| Compound | System | Theory | Remark | Core-level C 1s binding energy (from the Fermi level, calibrated to one measured line) [eV] |
|---|---|---|---|---|
| clean Ru(0001) surface | C atom (bonded to O and Co, and to 3 Ru of the surface; one of 4 alike) of intact adsorbed dicobalt hexacarbonyl tert-butylacetylene, coverage 0.63 per nm² | r²SCAN ΔSCF on r²SCAN+rVV10 geometries | its lab check passed, but had no case like this; partly dissociated, with a bond stretched by over 18% | 285.25 |